Computed values

## tetragonal LaScTaIr2 (I-4m2, No. 119)
r2SCAN meta-GGA results
reflectivity for light of wavelength 450 nm: 43 %
reflectivity for light of wavelength 550 nm: 50 %
reflectivity for light of wavelength 633 nm: 56 %
reflectivity for light of wavelength 650 nm: 55 %